DFT results

rhombohedral Sr4ZrO6 (R-3c) by DFT-r2SCAN => theoretical density 5.15 g/cm³, energy relative to competing phases 66 meV/atom, cohesion energy 5.91 eV per atom
orthorhombic La2Cu2Cd (Cmmm) by DFT-r2SCAN => theoretical density 7.08 g/cm³, energy relative to competing phases 0 meV/atom, cohesion energy 3.61 eV per atom, electronic DOS g(E_F) 0.78 per eV per atom
monoclinic Ag2SiSe3 (Cc) by DFT-r2SCAN => theoretical density 5.57 g/cm³, energy relative to competing phases 11 meV/atom, cohesion energy 3.34 eV per atom
cubic magnesium nitride (Mg3N2) (Pn-3m) by DFT-r2SCAN => theoretical density 2.67 g/cm³, energy relative to competing phases 434 meV/atom, cohesion energy 3.43 eV per atom; vs experiment: Mg3N2 (Ia-3): cohesive energy = 442.96 kcal/mol, or 3.8417 eV per atom (enthalpy of atomisation at 298.15 K); Mg3N2 (cubic, Ia-3): density = 2.71 g/cm³ (298 K)
wolframite InTaO4 (P2/c) by r²SCAN+rVV10 => theoretical density 8.29 g/cm³, energy relative to competing phases -62 meV/atom, cohesion energy 6.38 eV per atom
tetragonal YTiP (P4/nmm) by DFT-r2SCAN => theoretical density 4.90 g/cm³, energy relative to competing phases 22 meV/atom, cohesion energy 5.30 eV per atom, electronic DOS g(E_F) 0.52 per eV per atom
Heusler Pd2MnGe (Fm-3m) by DFT-r2SCAN => theoretical density 9.55 g/cm³, energy relative to competing phases 63 meV/atom, cohesion energy 4.25 eV per atom, electronic DOS g(E_F) 0.41 per eV per atom
triclinic Mn3Fe4(PO4)6 (P-1) by r²SCAN+U => theoretical density 3.77 g/cm³